Calculated properties

According to r2SCAN ΔSCF on r2SCAN+rVV10 geometries, an O atom (in C11H10Co2O5; bonded to C; O-C 1.14 Å) of the adsorbed product of the step CCTBA → CO* + C11H10Co2O5* (CCTBA dissociates at its Co-C bond) on clean Co(0001) (surface coverage 1.19 nm⁻²) (remark: not checked against measurements; the product may have lower forms; a charge-transfer final state, so the main line may lie higher) has a core-level O 1s binding-energy shift (relative to O bonded to C in gaseous CCTBA, after adding the adsorbate-free surface's work function) of -1.84 eV and a final-state (screening) part of the O 1s shift (relative to O bonded to C in gaseous CCTBA, after adding the adsorbate-free surface's work function) of -2.01 eV.

According to PBEsol ΔSCF on r2SCAN geometries, an O atom (bonded to 3 Hf at 2.01 to 2.12 Å; 2.4 Å from the defect's centre; 3.2 Å into the monoclinic HfO2(001) from the electrode's outer plane) at interstitial H (0.9 Å outside the electrode's outer plane) in a stack of TiN(111)/HfO2(001)/TiN(111) heterostructure with HfO2 in the monoclinic phase (remark: atoms' shifts narrowly missed their lab check; one small model of the interface; the shift's zero is unsure by a few tenths of an eV) has a core-level O 1s binding-energy shift (relative to the mean line 3 to 5.5 Å from the metal in the monoclinic HfO2(001) without the defect) of -0.19 eV, an initial-state part of the O 1s shift (relative to the mean line 3 to 5.5 Å from the metal in the monoclinic HfO2(001) without the defect) of -0.18 eV and a final-state (screening) part of the O 1s shift (relative to the mean line 3 to 5.5 Å from the metal in the monoclinic HfO2(001) without the defect) of -0.01 eV.

According to r2SCAN ΔSCF, an O atom (neighbours Ga at 1.89 Å (which has 4 O), Ga at 1.93 Å (4 O), Ga at 1.98 Å (4 O); 2.02 Å from the defect) at an O vacancy (charge +2; the missing O was bonded to 3 Ga; nearest metals Ga at 2.3 Å, Ga at 2.3 Å, Ga at 2.5 Å, Ga at 3.1 Å and Ga at 3.1 Å) in amorphous Ga2O3 (remark: not checked against measurements; a learned potential made the glass; without the cell's charged background, about 0.2 eV higher per unit of positive charge) has a core-level O 1s binding-energy shift (relative to its element's mean in the defect-free film) of 0.52 eV.

According to PBEsol ΔSCF on HSE06 geometries, an O atom (bonded to 1 Si at 1.69 Å and 2 Al at 1.87 to 1.88 Å; 2.8 Å from the defect's centre; 0.1 Å into the amorphous SiO2 from the interface) at an O vacancy with added 2 H (charge +2; 1.8 Å into the amorphous Al2O3 from the interface) in a stack of amorphous Al2O3 on amorphous SiO2 (remark: atoms' shifts narrowly missed their lab check; one small model of the interface; includes a wider rearrangement of the stack) has a core-level O 1s binding-energy shift (relative to the same atom without the defect) of 1.60 eV, an initial-state part of the O 1s shift (relative to the same atom without the defect) of 1.62 eV and a final-state (screening) part of the O 1s shift (relative to the same atom without the defect) of -0.02 eV.

According to HSE06 ΔSCF on r2SCAN geometries, an O atom (neighbours Ga at 1.90 Å (which has 4 O), Ga at 2.02 Å (5 O), Zn at 2.06 Å (4 O), Zn at 2.12 Å (4 O); 3.36 Å from the defect) at an O vacancy (charge +2; the missing O was bonded to 1 Ga and 2 Zn; nearest metals Zn at 1.8 Å, Zn at 1.8 Å, Ga at 2.9 Å, Zn at 3.1 Å and Zn at 3.5 Å) in amorphous Ga-Zn-O with Ga:Zn = 1:5 (remark: not checked against measurements; a learned potential made the glass; without the cell's charged background, about 0.2 eV higher per unit of positive charge) has a core-level O 1s binding-energy shift (relative to its element's mean in the defect-free film) of 0.54 eV.

According to r2SCAN ΔSCF, an O atom (neighbours Ga at 1.78 Å (which has 4 O), In at 2.05 Å (5 O), In at 2.18 Å (6 O)) in amorphous In-Ga-Zn oxide (In:Ga:Zn = 2:3:1) (defect-free, quenched sample 5) (remark: not checked against measurements; a learned potential made the glass) has a core-level O 1s binding-energy shift (relative to its element's mean in the defect-free film) of -0.14 eV.

According to r2SCAN ΔSCF, an O atom (neighbours Ga at 1.87 Å (which has 4 O), Ga at 1.90 Å (4 O), Ga at 2.03 Å (4 O); 2.38 Å from the defect) at an O vacancy (charge 0; the missing O was bonded to 1 In and 2 Ga; nearest metals Ga at 1.4 Å, In at 1.7 Å, Ga at 2.6 Å, Ga at 3.5 Å and Ga at 3.5 Å) in amorphous In-Ga-O with In:Ga = 1:5 (remark: not checked against measurements; a learned potential made the glass; includes a lasting rearrangement of the glass) has a core-level O 1s binding-energy shift (relative to its element's mean in the defect-free film) of -0.13 eV.

At the r2SCAN ΔSCF level, an O atom (of a hydroxyl; neighbours In at 2.10 Å (which has 5 O), In at 2.20 Å (6 O); H at 1.008 Å; 1.01 Å from the defect) at interstitial H (charge +1; as a hydroxyl; nearest metals Zn at 2.5 Å, In at 2.6 Å, In at 2.7 Å, Zn at 2.9 Å and In at 3.1 Å) in amorphous multicomponent oxide with In, Ga and Zn cations in a mole ratio of 2:1:2 (remark: a learned potential made the glass; without the cell's charged background, about 0.2 eV higher per unit of positive charge) shows a core-level O 1s binding-energy shift (relative to its element's mean in the defect-free film) of 0.98 eV.

At the LAK ΔSCF on r2SCAN geometries level, an O atom (neighbours Ga at 1.85 Å (which has 4 O), Ga at 1.95 Å (4 O), In at 2.19 Å (6 O), Zn at 2.29 Å (4 O)) in amorphous multicomponent oxide with In, Ga and Zn cations in a mole ratio of 2:1:1 (defect-free quenched configuration #8) (remark: not checked against measurements; a learned potential made the glass) shows a core-level O 1s binding-energy shift (relative to its element's mean in the defect-free film) of 1.01 eV.

According to LAK ΔSCF on r2SCAN geometries, a hydroxyl's O at interstitial H (charge -1; with two electrons trapped on metals) in amorphous InGaZnO4 (cooled at 3 K/ps) (remark: a learned potential made the glass; without the cell's charged background, about 0.2 eV higher per unit of positive charge; some sites may ionize in a larger cell; some sites aren't minima in HSE06; most sites include a lasting rearrangement of the glass; most sites are probably less stable than at charge +1) has a core-level O 1s binding-energy shift (relative to its element's mean in the defect-free film, mean over the 4 sites where it's bonded to 1 In and 1 Zn) of 0.41 eV.

At the HSE06 ΔSCF on r2SCAN geometries level, an O atom (neighbours Ga at 1.88 Å (which has 4 O), Ga at 1.92 Å (3 O), Ga at 2.01 Å (5 O); 2.69 Å from the defect) at an O vacancy holding one H (charge -1; as H on metal; the missing O was bonded to 2 In and 1 Ga; nearest metals In at 1.9 Å, In at 1.9 Å, Ga at 1.9 Å, In at 3.3 Å and Ga at 3.5 Å) in amorphous In-Ga-O with In:Ga = 1:2 (remark: not checked against measurements; a learned potential made the glass; metals trap two of the electrons, and in HSE06 such forms are almost never as stable as charge +1; without the cell's charged background, about 0.2 eV higher per unit of positive charge) shows a core-level O 1s binding-energy shift (relative to its element's mean in the defect-free film) of 0.25 eV.

At the r2SCAN ΔSCF level, an O atom (of a hydroxyl; neighbours Ga at 1.90 Å (which has 4 O), Zn at 1.98 Å (4 O), Zn at 2.46 Å (3 O); H at 0.987 Å; 0.99 Å from the defect) at interstitial H (charge -1; as a hydroxyl; nearest metals Ga at 2.4 Å, Zn at 2.5 Å, Zn at 2.6 Å, Zn at 2.6 Å and Ga at 2.7 Å) in amorphous Ga-Zn oxide (Ga:Zn = 2:1) (remark: a learned potential made the glass; metals trap two of the electrons; includes a lasting rearrangement of the glass; without the cell's charged background, about 0.2 eV higher per unit of positive charge) shows a core-level O 1s binding-energy shift (relative to its element's mean in the defect-free film) of 1.35 eV.

At the r2SCAN ΔSCF on HSE06 geometries level, an O atom (bonded to 1 H at 0.99 Å and 2 Al at 1.79 to 1.83 Å; bonded to the added H; 3.7 Å into the amorphous Al2O3 from the interface) at interstitial H (charge +1; 4.5 Å into the amorphous Al2O3 from the interface) in a stack of a-Al2O3 on (-201)-oriented β-Ga2O3 (remark: atoms' shifts narrowly missed their lab check; one small model of the interface; the glass has partly ordered; includes a wider rearrangement of the stack; includes this model's interface dipole) shows a core-level O 1s binding-energy shift (relative to the mean line inside the β-Ga2O3 without the defect) of 1.94 eV.

At the HSE06 ΔSCF level, an O atom (bonded to 3 Al at 1.77 to 1.87 Å; 2.7 Å from the defect's centre; 2.2 Å into the amorphous Al2O3 from the interface) at an O vacancy with added F (charge +1; 0.9 Å into the amorphous Al2O3 from the interface) in a stack of Al2O3/In0.5Ga0.5As(001) stack (As-terminated substrate) (remark: atoms' shifts narrowly missed their lab check; one small model of the interface; the alloy is an ordered stand-in) shows a core-level O 1s binding-energy shift (relative to the mean line inside the amorphous Al2O3 without the defect) of 0.94 eV.

According to PBEsol ΔSCF on r2SCAN geometries, the Ca_Y–V_O complex in cubic yttrium(III) oxide [No. 206] (charge +1, on the Y site with 6 O at 2.28 Å, atom: O with 3 Y at 2.24 to 2.29 Å and 1 Ca at 2.33 Å, 2.3 Å from the defect) (remark: such values missed their lab check) has a core-level O 1s binding-energy shift (relative to the perfect crystal) of 0.19 eV.

According to HSE06 ΔSCF on r2SCAN geometries, an O atom (neighbours Ga at 2.00 Å (which has 6 O), In at 2.14 Å (6 O), In at 2.19 Å (6 O), In at 2.25 Å (5 O)) in amorphous In-Ga-Zn oxide (In:Ga:Zn = 5:1:3) (defect-free, quenched sample 6) (remark: not checked against measurements; a learned potential made the glass) has a core-level O 1s binding-energy shift (relative to its element's mean in the defect-free film) of 0.05 eV.

According to r2SCAN ΔSCF, an O atom (neighbours Zn at 1.87 Å (which has 3 O), Zn at 1.96 Å (4 O), Zn at 1.97 Å (5 O), In at 2.26 Å (5 O); 2.96 Å from the defect) at an O vacancy (charge +2; the missing O was bonded to 1 Ga and 2 Zn; nearest metals Zn at 2.4 Å, Zn at 2.5 Å, Ga at 3.0 Å, Zn at 3.1 Å and Ga at 3.3 Å) in amorphous In-Ga-Zn oxide (In:Ga:Zn = 1:1:2) (remark: not checked against measurements; a learned potential made the glass; without the cell's charged background, about 0.2 eV higher per unit of positive charge) has a core-level O 1s binding-energy shift (relative to its element's mean in the defect-free film) of 0.51 eV.

At the RPBE ΔSCF on r2SCAN+rVV10 geometries level, an O atom (bonded to C and Ti) of intact adsorbed Ti(OiPr)4 on clean Ir(111) (surface coverage 0.63 nm⁻²) (remark: not checked against measurements; a charge-transfer final state, so the main line may lie higher) shows a core-level O 1s binding-energy shift (relative to O bonded to C and Ti in gaseous Ti(OiPr)4, after adding the adsorbate-free surface's work function) of 0.46 eV.

At the HSE06 ΔSCF on r2SCAN geometries level, Cu on Zn's site next to interstitial Li in wurtzite ZnO [P63mc] (charge 0, atom: O with 1 Cu at 1.85 Å, 3 Zn at 1.99 to 2.02 Å and 1 Li at 2.17 Å, 1.8 Å from the defect) (remark: such values missed their lab check) shows a core-level O 1s binding-energy shift (relative to the perfect crystal) of 0.30 eV.

According to r2SCAN ΔSCF, an O atom (neighbours Ga at 1.77 Å (which has 4 O), Zn at 1.92 Å (4 O), Zn at 2.11 Å (4 O); 2.22 Å from the defect) at an O vacancy holding one H (charge +1; as H on metal; the missing O was bonded to 2 Ga and 2 Zn; nearest metals Zn at 1.8 Å, Ga at 1.9 Å, Ga at 2.4 Å, Zn at 2.4 Å and Ga at 3.5 Å) in amorphous multicomponent oxide with In, Ga and Zn cations in a mole ratio of 1:3:6 (remark: not checked against measurements; a learned potential made the glass; without the cell's charged background, about 0.2 eV higher per unit of positive charge) has a core-level O 1s binding-energy shift (relative to its element's mean in the defect-free film) of 0.11 eV.

According to LAK ΔSCF on r2SCAN geometries, an O atom (neighbours Zn at 2.00 Å (which has 4 O), In at 2.11 Å (5 O), In at 2.19 Å (6 O), In at 2.41 Å (5 O); 3.24 Å from the defect) at an O vacancy (charge 0; the missing O was bonded to 3 In; nearest metals In at 1.7 Å, In at 1.8 Å, In at 2.1 Å, In at 3.5 Å and In at 3.8 Å) in amorphous In-Zn-O with In:Zn = 5:1 (remark: not checked against measurements; a learned potential made the glass; it may ionize in a larger cell) has a core-level O 1s binding-energy shift (relative to its element's mean in the defect-free film) of 0.03 eV.

According to LAK ΔSCF on r2SCAN geometries, an O atom (neighbours In at 2.08 Å (which has 4 O), In at 2.11 Å (5 O), In at 2.17 Å (6 O)) in amorphous In2O3 (defect-free, quenched sample 7) (remark: not checked against measurements; a learned potential made the glass) has a core-level O 1s binding-energy shift (relative to its element's mean in the defect-free film) of -0.24 eV.

At the PBEsol ΔSCF on r2SCAN+rVV10 geometries level, an O atom (bonded to C; one of 3 alike) of intact adsorbed Cr(CO)6 on clean Ru(0001) (surface coverage 0.99 nm⁻²) (remark: not checked against measurements; at best metastable, as a reacted form is lower; a charge-transfer final state, so the main line may lie higher) shows a core-level O 1s binding-energy shift (relative to O bonded to C in gaseous Cr(CO)6, after adding the adsorbate-free surface's work function) of -1.95 eV.

According to r2SCAN ΔSCF on HSE06 geometries, an O atom (bonded to 2 Si at 1.60 to 1.64 Å with an angle of 156°; 2.4 Å from the defect's centre; 1.5 Å into the amorphous SiO2 from the interface at the N face (000-1) of GaN) at interstitial H (charge +1; 0.1 Å into the amorphous SiO2 from the interface at the N face (000-1) of GaN) in a stack of SiO2 on the polar planes of GaN (remark: atoms' shifts narrowly missed their lab check; one small model of the interface) has a core-level O 1s binding-energy shift (relative to the same atom without the defect) of 1.31 eV.

At the r2SCAN ΔSCF on HSE06 geometries level, an O atom (bonded to 3 Hf at 2.02 to 2.22 Å; 2.2 Å from the defect's centre; 3.1 Å into the monoclinic HfO2 from the interface) at an O vacancy (charge +2; 2.5 Å into the monoclinic HfO2 from the interface) in a stack of (001)-oriented monoclinic HfO2 on amorphous SiO2 (remark: atoms' shifts narrowly missed their lab check; one small model of the interface) shows a core-level O 1s binding-energy shift (relative to the same atom without the defect) of 0.92 eV.

At the PBEsol ΔSCF on HSE06 geometries level, an O atom (bonded to 1 H at 0.99 Å, 1 Al at 1.94 Å and 1 In at 2.27 Å; bonded to the added H; 0.6 Å into the amorphous In3GaZn2O8 from the interface) at an In vacancy with added H (charge 0; 1.7 Å into the amorphous In3GaZn2O8 from the interface) in a stack of bilayer of a-Al2O3 on top of a-In3GaZn2O8 (remark: atoms' shifts narrowly missed their lab check; one small model of the interface) shows a core-level O 1s binding-energy shift (relative to the same atom without the defect) of 1.23 eV, an initial-state part of the O 1s shift (relative to the same atom without the defect) of 0.60 eV and a final-state (screening) part of the O 1s shift (relative to the same atom without the defect) of 0.63 eV.

At the PBEsol ΔSCF on r2SCAN geometries level, Hf on La's site in hexagonal La2O3 [P-3m1] (charge +1, on the O site with 4 La at 2.37 to 2.45 Å, atom: O with 4 La at 2.30 to 2.57 Å and 3 O at 2.85 to 2.87 Å, part of the defect) (remark: such values missed their lab check) shows a core-level O 1s binding-energy shift (relative to the mean over O's sites in the perfect crystal) of -0.02 eV.

At the PBEsol ΔSCF on HSE06+D3(BJ) geometries level, an O atom (bonded to 2 Al at 1.73 to 1.76 Å with an angle of 116°; 3.5 Å from the defect's centre; 1.7 Å into the amorphous Al2O3 from the interface) at an O dangling bond (backed by two Al) (charge +1; 0.1 Å into the amorphous Al2O3 from the interface) in a stack of amorphous Al2O3 on monolayer MoS2 (remark: atoms' shifts narrowly missed their lab check; one small model of the interface; includes a wider rearrangement of the stack; atoms move off their sites; the defect has rebonded away from its first site) shows a core-level O 1s binding-energy shift (relative to the same atom without the defect) of -0.14 eV, an initial-state part of the O 1s shift (relative to the same atom without the defect) of 0.02 eV and a final-state (screening) part of the O 1s shift (relative to the same atom without the defect) of -0.16 eV.

According to r2SCAN ΔSCF on r2SCAN+rVV10 geometries, an O atom (in O2; bonded to O; accepting an H bond from N) of reacted O3 (split into H2NO (with NH2 from the slab, with no bond to the surface) and O2 (on Si)) on α-cristobalite SiO2(101) surface with 4.9 NH2 groups per nm² (surface coverage 0.61 nm⁻²) (remark: not checked against measurements; one of several forms of this termination; the surface is metastable, as it has a lower form; other products may be lower; less sure, as electrons probably drifted into a level that the hole pulls down) has a core-level O 1s binding-energy shift (relative to O bonded to 2 O in gaseous O3) of -10.64 eV and a final-state (screening) part of the O 1s shift (relative to O bonded to 2 O in gaseous O3) of -3.19 eV.

According to r2SCAN ΔSCF on HSE06 geometries, an O atom (bonded to 1 Ge at 1.84 Å and 2 Al at 1.85 to 1.92 Å; 1.8 Å from the defect's centre; 1.5 Å into the amorphous Al2O3 from the interface) at a Ge dangling bond (backed by three Ge) (charge +1; 0.3 Å into the Ge from the interface) in a stack of Al2O3 on Ge(001) (remark: atoms' shifts narrowly missed their lab check; one small model of the interface; includes a wider rearrangement of the stack) has a core-level O 1s binding-energy shift (relative to the same atom without the defect) of 2.09 eV.

According to PBEsol ΔSCF on r2SCAN geometries, the P_Si–H_i complex in zircon-type ZrSiO4 (charge -2, atom: O with 1 P at 1.81 Å and 2 Zr at 2.05 Å, 1.8 Å from the defect) (remark: such values missed their lab check) has a core-level O 1s binding-energy shift (relative to the perfect crystal) of -1.56 eV.

At the r2SCAN ΔSCF level, an O atom (neighbours Ga at 1.88 Å (which has 4 O), Ga at 1.88 Å (4 O), Ga at 1.89 Å (4 O); 2.84 Å from the defect) at an O vacancy holding one H (charge +1; as H on metal; the missing O was bonded to 1 Ga and 3 Zn; nearest metals Zn at 2.0 Å, Zn at 2.0 Å, Ga at 2.1 Å, Zn at 2.1 Å and Ga at 3.2 Å) in amorphous Ga-Zn-O with Ga:Zn = 1:1 (remark: not checked against measurements; a learned potential made the glass; without the cell's charged background, about 0.2 eV higher per unit of positive charge) shows a core-level O 1s binding-energy shift (relative to its element's mean in the defect-free film) of 0.54 eV.